DFT results

With DFT (PBEsol), we obtain for hexagonal LaCu3Al2 (P6/mmm, no. 191) a C44 of 58.99 GPa, a direction-averaged Drude plasma frequency of 4.611 eV, an unscreened plasma energy in the basal plane of 4.115 eV, a Drude plasma energy ħω_p along the c axis of 5.470 eV, a mean ρ0 × λ over crystal directions of 13.21 10⁻¹⁶ Ω m² and an in-plane ρ0 × λ (⊥ c) of 16.20 10⁻¹⁶ Ω m².
With DFT (PBEsol), we obtain for rhombohedral CaTiO3 (R-3, no. 148) a C44 of 58.89 GPa, a max. Γ phonon freq. (computed cell) of 692.4 cm-1, a Poisson's ratio (Hill) of 0.312, a longitudinal acoustic velocity (polycrystalline average) of 7.829 km s⁻¹, a polycrystalline shear wave velocity of 4.088 km s⁻¹ and a Debye temperature from elastic constants of 595.7 K. Experimentally, CaTiO3 (Pnma) has a Debye temperature of 750 K. Experimentally, CaTiO3 (perovskite, Pnma) has a Poisson's ratio of 0.25, a longitudinal speed of sound of 8.84 km/s (isotropic aggregate) and a transverse speed of sound of 5.07 km/s (isotropic aggregate).
With PET-OMat-S+D3(BJ) (machine-learned potential), we obtain for tetragonal LaSb2O4Cl (P4/mmm, no. 123) a C44 of 10.37 GPa, a Poisson's ratio (Hill) of 0.315, a longitudinal acoustic velocity (polycrystalline average) of 4.310 km s⁻¹, a polycrystalline shear wave velocity of 2.242 km s⁻¹ and a Debye temperature from elastic constants of 293.4 K.
Calculations on tetragonal Ca2Ag (I4/mmm, no. 139) with PET-OMAD-S (machine-learned potential) yield a C44 of 15.74 GPa, a Poisson's ratio (Hill) of 0.288, a longitudinal acoustic velocity (polycrystalline average) of 3.634 km s⁻¹, a polycrystalline shear wave velocity of 1.983 km s⁻¹ and a Debye temperature from elastic constants of 212.6 K.
Calculations on tetragonal Al3PAs2 (I-4m2, no. 119) with PET-OMat-S (machine-learned potential) yield a C44 of 53.36 GPa, a Poisson's ratio (Hill) of 0.258, an empirical Vickers hardness estimate of 6.283 GPa, a longitudinal acoustic velocity (polycrystalline average) of 6.307 km s⁻¹, a polycrystalline shear wave velocity of 3.603 km s⁻¹ and a Debye temperature from elastic constants of 421.6 K.
Calculations on cubic HfZrMoRh (F-43m, no. 216) with DFT (PBEsol) yield a C44 of 61.63 GPa, a direction-averaged Drude plasma frequency of 5.214 eV, a mean ρ0 × λ over crystal directions of 9.769 10⁻¹⁶ Ω m², a Poisson's ratio (Hill) of 0.311, a longitudinal acoustic velocity (polycrystalline average) of 5.027 km s⁻¹ and a polycrystalline shear wave velocity of 2.634 km s⁻¹.
Calculations on HfGeSe (P4/nmm) with DFT (PBEsol) yield a C44 of 85.09 GPa, a Poisson's ratio (Hill) of 0.233, a longitudinal acoustic velocity (polycrystalline average) of 4.807 km s⁻¹, a polycrystalline shear wave velocity of 2.838 km s⁻¹ and a Debye temperature from elastic constants of 355.5 K.
Calculations on tetragonal PtCo2Al (I-4m2, no. 119) with EAM (force field) yield a C44 of 75.23 GPa, a Poisson's ratio (Hill) of 0.367, a longitudinal acoustic velocity (polycrystalline average) of 4.763 km s⁻¹, a polycrystalline shear wave velocity of 2.186 km s⁻¹ and a Debye temperature from elastic constants of 311.3 K.
Calculations on tetragonal AuCu5Al2 (I4/mmm, no. 139) with MACE-MPA-0 (machine-learned potential) yield a C44 of 76.82 GPa, a Poisson's ratio (Hill) of 0.346, a longitudinal acoustic velocity (polycrystalline average) of 4.722 km s⁻¹, a polycrystalline shear wave velocity of 2.289 km s⁻¹ and a Debye temperature from elastic constants of 323.0 K.
Calculations on hexagonal BaPt2Cu3 (P6/mmm, no. 191) with PET-OMat-S (machine-learned potential) yield a C44 of 51.30 GPa, a Poisson's ratio (Hill) of 0.321, a longitudinal acoustic velocity (polycrystalline average) of 3.747 km s⁻¹, a polycrystalline shear wave velocity of 1.922 km s⁻¹ and a Debye temperature from elastic constants of 242.8 K.
With GAM, we obtain for cubic Ta2CrCu (Fm-3m, no. 225) a C44 of 90.53 GPa, a Poisson's ratio (Hill) of 0.344, a longitudinal acoustic velocity (polycrystalline average) of 4.711 km s⁻¹, a polycrystalline shear wave velocity of 2.300 km s⁻¹ and a Debye temperature from elastic constants of 311.2 K.
Calculations on MgHg4Se3Te2 (R3m) with PET-MAD-S 1.6 (machine-learned potential) yield a C44 of 11.00 GPa, a Poisson's ratio (Hill) of 0.359, a longitudinal acoustic velocity (polycrystalline average) of 2.936 km s⁻¹, a polycrystalline shear wave velocity of 1.375 km s⁻¹ and a Debye temperature from elastic constants of 146.0 K.